Computed values

Within LAK, T2-V5SiB2 (crystal structure from r2SCAN) is found to have a ballistic conductance per area (across the (001) plane) of 0.484 ×10¹⁵ S/m², a ballistic conductance per area (across the (100) plane) of 0.432 ×10¹⁵ S/m², a ballistic conductance per area (across the (110) plane) of 0.425 ×10¹⁵ S/m², a ballistic conductance per area (across the (101) plane) of 0.438 ×10¹⁵ S/m² and a ballistic conductance per area (across the (111) plane) of 0.437 ×10¹⁵ S/m².
hcp Ru (space group P63/mmc) was studied in r²SCAN + SOC (remark: not checked against measurements), where its ballistic conductance per area (across the (0001) plane) equals 1.66 ×10¹⁵ S/m², its ballistic conductance per area (across the (10-10) plane) equals 1.41 ×10¹⁵ S/m², its ballistic conductance per area (across the (11-20) plane) equals 1.46 ×10¹⁵ S/m², its ballistic conductance per area (across the (10-11) plane) equals 1.61 ×10¹⁵ S/m² and its ballistic conductance per area (mean over all planes) equals 1.61 ×10¹⁵ S/m².